Simulation summary

When HfZrO4 (P21) (4 + 4 superlattice) is calculated with HSE06, the mean nearest-neighbour (NN) distance of hafnium for a coordination number of 7 is 2.156 Å and the mean nearest-neighbour (NN) distance of zirconium for a coordination number of 7 is 2.166 Å.